Calculated properties

* LaPt4Ni [P-31m], neutral La vacancy (next to 6 Ni and 12 Pt), 36-atom cell: DFT (r2SCAN) density of electronic states g(E) within roughly 0.4 eV on either side of the Fermi level 0.767 states/eV per atom